crystal	symmetry	case	method	result
Zn2Mo3O8	P63mc	Ag_Zn center	the study of a defect (r²SCAN, against HSE06's band edges)	E_form (mid-gap Fermi level, growth conditions favoring the defect) 2.25 eV
Ru2WSi	I4/mmm	-	r2SCAN	net magnetization 0.4 Bohr magnetons per atom
Th2Hg	I4/mcm	(211) surface	r2SCAN	ΔE_ads of undissociated NH3 at the r²SCAN level -0.97 eV
Ba15CaO4F24	Cm	-	r²SCAN, harmonic	r2SCAN wavenumber of the lowest Γ-point optical phonon (negative when imaginary) 61 1/cm; highest Γ-point phonon frequency without LO-TO splitting (r2SCAN) 382 1/cm; lowest phonon frequency at cell-doubling wave vectors from r2SCAN (negative values denote imaginary modes) 48 1/cm; largest-magnitude imaginary frequency in the r2SCAN phonon spectrum (shown as negative, 0 if none) 0 1/cm; ω_max (r2SCAN) 413 1/cm; phonon DOS centroid (r2SCAN) 183 1/cm
CuPdSe4	P2/c	-	r2SCAN	V/N 21 Å^3/atom
Hf3CdN	Pm-3m	-	r2SCAN	theoretical band gap 0.0 eV
CaSc4Au5	P4/mmm	-	r2SCAN	V/N 20 Å^3/atom
CrAl35As18P18	Pm	-	r²SCANh	theoretical band gap 0.8 eV
TiTa2C3	Immm	dilute Ge dopant	r2SCAN	Ge solution enthalpy 3.40 eV; ΔH_sol(Ge) at saturation 3.49 eV; Ge-induced volume change per dopant atom 12.4 Å³
ThPd2Si2	I4/mmm	(114) surface	r2SCAN	E_vac − E_F 3.7 eV
BaC2O2N4·3H2O	P21/c	(100) surface	r²SCAN+rVV10	valence band maximum below the vacuum level 6.2 eV
Hg2CdZnS4	I-42m	-	HSE06	net magnetization 0.0 Bohr magnetons per atom
Sc4O	P2/m	(11-1) surface	r2SCAN	surface energy 1.2 J/m²
Na5Y4Si4O16F	I-4	-	r2SCAN	V/N 12 Å^3/atom
AgHf23N12	Pmm2	-	PBEsol	V/N 15 Å^3/atom
Sc2ZrN	Immm	-	r2SCAN	V/N 18 Å^3/atom